Simulation summary

* Ta₂LuScO₈ (P2): GGA-PBE (remark: doubtful) hole mass (harmonic mean over directions) 2.250 m_e
* In2SeS (P-6m2), -0.8% biaxial strain in the (0001) plane: PBE+D3(BJ) hole mass (harmonic mean over directions) 0.214 m_e, energy relative to the unstrained cell 1.222 meV/atom, mean in-plane stress, positive in tension -0.689 GPa
* Al₃PAs₂ (Cmc2₁): RPBE+D3(BJ) hole mass (harmonic mean over directions) 0.349 m_e
* Al₈C₄S₃O (R3m), (0001) biaxial strain, ε = +1.5%: GGA-PBEsol (remark: doubtful) hole mass (harmonic mean over directions) 0.452 m_e
* ZrSi₂O₆ (C2): GGA-PBE (remark: doubtful) hole mass (harmonic mean over directions) 4.180 m_e
* ordered In₀.₂₅Al₀.₇₅P (R3m), (101̄0) biaxial strain, ε = -0.75%: mBJ hole mass (harmonic mean over directions) 0.440 m_e
* SnMg₃Ge₂Si₂N₈ (P1): mBJ hole mass (harmonic mean over directions) 2.105 m_e
* GaAl₂N₃ (I4/mmm): GGA-PBEsol hole mass (harmonic mean over directions) 0.708 m_e, shear modulus (Hill average) 195.6 GPa, Young's modulus (Hill average) 466.7 GPa, elastic constant C11 569.7 GPa, elastic constant C12 19.28 GPa
* ScGe₂SbTe₅ (P3m1): LDA (remark: doubtful: the gap is so narrow that the bands may be inverted) hole mass (harmonic mean over directions) 0.086 m_e
* ordered AlAs₀.₅Sb₀.₅ (Cm), Cm chemical order, 50% hetero-pairs: GGA-PBEsol hole mass (harmonic mean over directions) 0.190 m_e, energy relative to the Cm order with 44% unlike pairs 4.124 meV/atom
* MoWSe₃Te (P3m1), uniaxially strained by -1.6% along [0001]: PBE+D3(BJ) hole mass (harmonic mean over directions) 0.940 m_e, energy relative to the unstrained cell 1.327 meV/atom, uniaxial stress, positive in tension -1.227 GPa
* MgSn3Zn2O6 (Pm): PBE+D3(BJ) (remark: doubtful) hole mass (harmonic mean over directions) 1.466 m_e
* NaPbZrNbO6 (F-43m): GGA-PBE (remark: doubtful) hole mass (harmonic mean over directions) 1.680 m_e
* Ga₄SnSe₇ (Pc), uniaxially strained by -0.5% along [001]: GGA-PBEsol (remark: doubtful) hole mass (harmonic mean over directions) 1.430 m_e
* InSc₂YN₄ (R3m), (0001) in-plane biaxial strain of +1.5%, no out-of-plane cell relaxation: r²SCAN (remark: doubtful) hole mass (harmonic mean over directions) 0.580 m_e
* sodium hexafluoroscandate (Fm3̄m): GGA-PBEsol (remark: doubtful) hole mass (harmonic mean over directions) 3.713 m_e